gas-phase reaction InCl3 + NH3 → InCl2(NH2) + HCl by ωB97M-V//PBE0-D3(BJ) (remark: not checked against measurements) → reaction enthalpy at 298 K 87.3 kJ/mol, Gibbs energy of reaction at 298 K and 1 bar 84 kJ/mol, Gibbs energy of reaction at 500 K and 1 bar 81 kJ/mol, Gibbs energy of reaction at 700 K and 1 bar 76 kJ/mol
RuAl in Pm-3m, step along [001] on the (110) surface, unreconstructed, one layer high, from the vicinal (430) surface with terraces 14.7 Å wide, lowest-energy edge termination in PBEsol at midway chemical potentials, whose least coordinated atom is Al with 8 neighbours, with 0.5 more Al atoms per period than the crystal and its terraces would have by r2SCAN+rVV10 on rescaled PBEsol geometries (remark: such dipoles came out smaller than the few measured ones) → step dipole moment per period (positive if it lowers the work function) 0.196 D
the gas-phase reaction CoCp(CO) + B(OH)(OSiH3)2 → CoH(OB(OSiH3)2)Cp(CO), second reactant: a molecular model of boron's hydroxyl; surface modeled: silica by ωB97M-V//ωB97X-D3(BJ) (remark: not checked against measurements) → activation enthalpy at 298 K (from separated reactants, singlet path) 94.8 kJ/mol
MoC in P-6m2, Co migration by the vacancy mechanism, on C's site, paired with a vacancy of C by r2SCAN meta-GGA → Bader charge of Co (in the lowest state) -0.69 e, magnetic moment of Co (in the lowest state) 0.0 μB, relaxation volume (in the lowest state) 7.9 Å³, shortest Co-C distance (in the lowest state) 2.04 Å, shortest Co-Mo distance (in the lowest state) 2.18 Å
alpha-Al2O3 in R-3c, Co on Al's site, charge -1, 3 unpaired electrons, no free-carrier scattering, 1e20 defects/cm³, averaged over directions by PBEsol (partly with r2SCAN force constants) + T-matrix and Boltzmann transport (remark: the same calculation in r2SCAN missed its lab check on dopants that give free carriers; the defect's scattering is probably a little low; leaves out scattering by the defect's spin or reorientation) → lattice thermal conductivity at 300 K (with only the defect's force-constant change) 33.8 W/(m K)
interstitial H near the a-Al2O3/a-In3GaZn2O8 interface, on the a-Al2O3 side, 0.5 Å from interface 2, bonds: 1 O at charge +1, 1 In and 1 Zn at charge -1 by r2SCAN meta-GGA (remark: one site in one model; its depth differs with its charge; the same calculation in HSE06 missed its lab check) → effective correlation energy U (charge 0) -4.31 eV
vtms adsorbed on Cu(111), vtms: vinyltrimethylsilane, SiC5H12 by detailed balance with unit sticking on r2SCAN+rVV10//rev-vdW-DF2 (remark: the same calculation in rev-vdW-DF2 missed its lab check on binding energies) → log10 of the desorption rate constant in s⁻¹ (200 °C) 8.2, log10 of the desorption rate constant in s⁻¹ (300 °C) 9.7, log10 of the desorption rate constant in s⁻¹ (400 °C) 10.8
dissociative attachment of a free electron to CHF2CN (gas phase, products CF2CN⁻ and H), parent molecule: difluoroacetonitrile by PBE0-D3(BJ)//ωB97X-D3(BJ) (remark: not checked against measurements) → thermochemical threshold energy at 0 K 2.09 eV